Computed values

1. CaLa4Ir (P2_1/m, no. 11): r2SCAN mean Bader basin volume (Ca) 27.9 Å³, mean Bader basin volume (La) 39.5 Å³, mean Bader basin volume (Ir) 33.6 Å³
2. CaY2F8 (P4/mmm): HSE06 calculated band gap 9.23 eV
3. SnSb4Se7 (P-3m1): r2SCAN+rVV10 electrons per atom (filled shells, Sn 5s) 1.9, band centre from the valence band top (filled shells, Sn 5s) -6.00 eV, electrons per atom (filled shells, Sn 5p) 1.8, electrons per atom (filled shells, Sb 5s) 1.9, band centre from the valence band top (filled shells, Sb 5s) -8.81 eV, electrons per atom (filled shells, Sb 5p) 2.5
4. Mg3Pd2Al7 (R-3m, no. 166): r2SCAN electrons per atom (filled shells, Pd 4d) 9.4, band centre from the Fermi level (filled shells, Pd 4d) -4.10 eV, electrons per atom (filled shells, Al 3p) 2.5, band centre from the Fermi level (filled shells, Al 3p) -3.83 eV
5. Y3P2S (Immm, no. 71): r2SCAN states at the Fermi level per eV per atom of its element (Y 4d) 0.38, states at the Fermi level per eV per atom of its element (P 3p) 0.074, states at the Fermi level per eV per atom of its element (S 3p) 0.052
6. MgZr4Ag (P4/mmm, no. 123): r2SCAN volume 22.3 Å³ per atom
7. AgCd2(BO3)2 (P-1, no. 2): r2SCAN distance to the next valence band of its spin 0.59 eV
8. CrRh5Cu2 (I4/mmm, no. 139): r2SCAN net moment 0.15 μB per atom
9. RbTlTiO3 (Cmcm, no. 63): r2SCAN r2SCAN gap without the coupling 3.26 eV
10. ZrCo6As4 (P-6m2, no. 187): r2SCAN log moment slope with log volume 2.25, hydrostatic bulk modulus 168 GPa
11. Sc2Zr (Cmcm): r2SCAN interband ε2 (3 eV) 13, interband ε2 (5 eV) 5.4
12. sulfur (S) (P3_221, no. 154): r2SCAN+rVV10 electron density of states mass 2.0 m_e, effective density of conduction states at 300 K 7.2e+19 per cm³, distance to the next conduction band 0.24 eV, hole mass 1.7 m_e, hole density of states mass 3.0 m_e, effective density of valence states at 300 K 1.3e+20 per cm³
13. Ta2V3Cr (R-3m, no. 166): r2SCAN (remark: metallic, and in good metals electrons carry most of the heat) bulk over shear modulus 2.62, longitudinal sound speed 5.62 km/s, transverse sound speed 2.83 km/s, mean sound speed 3.17 km/s, Debye temperature 386 K, minimum lattice thermal conductivity 1.0 W/(m K)
14. Co3Ni12Pt (P4/mmm, no. 123): r2SCAN mean Bader charge (Co) 0.23 e, mean Bader charge (Ni) 0.00 e, mean Bader charge (Pt) -0.69 e
15. Ti4CrPd3 (P4/mmm, no. 123): r2SCAN wavelength (dip in reflectance) 480 nm, reflectance (dip in reflectance) 47 %
16. Cr2OSe (P2_1/m, no. 11): r2SCAN shifted to the HSE06 gap refractive index at long wavelengths 3.07, electronic permittivity 9.43, refractive index at 589 nm 3.99, birefringence at long wavelengths 0.187, birefringence at 589 nm 0.776, onset of direct absorption at 1 per μm 2.03 eV